amorphous Zr85Ba15 oxynitride with 20% N | r²SCAN with HSE06's shift (remark: a learned potential made the glass) | calculated Tauc gap: 3.67 eV | n(633 nm): 2.288
a-Zn29.6W6.2Si5.3O58.8 | r²SCAN with HSE06's shift (remark: a learned potential made the glass) | calculated Tauc gap: 3.62 eV | n(633 nm): 1.949